harmonic transition-state theory on RPBE//rev-vdW-DF2 predicts that the loss of one Cl atom from adsorbed MoCl₄ to the Mo(110) surface, leaving MoCl₃* and Cl*, at a boron precoverage of 23.2 atoms per nm² (1.12 nm² cell) (remark: an adsorbed state may be short-lived; the barrier may be too low, as DFT didn't follow the whole path; may be too fast, as any rise to the separated fragments isn't counted) has a log10 of the forward rate constant in s⁻¹ at 200 °C of 5.5, a log10 of the forward rate constant in s⁻¹ at 300 °C of 6.9 and a log10 of the forward rate constant in s⁻¹ at 400 °C of 7.8. harmonic transition-state theory on RPBE//rev-vdW-DF2 gives *HCOOH → *CHOH + *O on CO*-precovered Ru(0001), 9.8 CO* nm⁻² (1.02 nm² cell) a log10 of the forward rate constant in s⁻¹ at 200 °C of -7.9, a log10 of the forward rate constant in s⁻¹ at 300 °C of -4.5, a log10 of the forward rate constant in s⁻¹ at 400 °C of -2.1 and a base-10 logarithm of the per-site reverse rate constant in s⁻¹ at 300 °C and unit coverages of 0.9.